According to r2SCAN+rVV10, the cesium potassium osmium oxide CsK₂OsO₄ (I4̄m2) has a net magnetic moment μ of 0.12 μB/atom.